We ran r²SCAN on the (0001) facet of rhombohedral Ta2ZrC2 (space group R-3m) and found that its E_surf is 3.01 J/m^2.

We ran r²SCAN on the (310) surface of Hf3TaO (space group Pm-3m) and found that its E_surf is 2.21 J/m^2.

We ran r²SCAN on the (121) surface of Hf3P (space group I-4) and found that its E_surf is 2.10 J/m^2.

We ran r²SCAN on the (012) surface of NbW9 (space group P2/m) and found that its E_surf is 3.69 J/m^2.

When the (001) surface of Lu2HfTi3Ga3N3 (space group Cm) is calculated with r²SCAN, the E_surf is 2.03 J/m^2.

When the (100) facet of tetragonal Ga2ZnGeP4 (space group P-42m) is calculated with r²SCAN, the E_surf is 1.17 J/m^2.

We ran r²SCAN on the (111) facet of cubic Hf3MgN (space group Pm-3m) and found that its E_surf is 1.83 J/m^2.

When the (210) facet of tetragonal Zr3P (space group P4_2/n) is calculated with r²SCAN, the E_surf is 1.93 J/m^2.